compound & functional & result \\
\hline
cubic NaBr(100)/cubic C(100) & r2SCAN+rVV10 & shortest interatomic distance across the interface 2.59 Å \\
cubic BaF2(111)/cubic PbTiO3(110) & r2SCAN+rVV10 & shortest interatomic distance across the interface 2.02 Å; interface dipole Δ -1.08 eV \\
hexagonal NiSb(10-11)/hexagonal LaSeF(10-10) & r2SCAN+rVV10 & shortest interatomic distance across the interface 2.05 Å; interface dipole Δ 0.904 eV \\
orthorhombic Nb2C(100)/rhombohedral BaSnF6(11-20), coincidence cell 2 & r2SCAN+rVV10 & shortest interatomic distance across the interface 2.02 Å; interface dipole Δ -0.989 eV \\